hybrid DFT (HSE06) predicts that a Si vacancy near the interface of SiO2 on the polar faces of 4H-SiC (3.2 Å into the 4H-SiC from interface 1, the Si face, (0001), of 4H-SiC against SiO2, at a site bonded to 4 C) (remark: one site in one model; the defect moves or rebonds away from this site; this method missed its lab check) has an isotropic part of the C-13 hyperfine tensor on the atom with the most spin, charge state 0 of 72.9 MHz.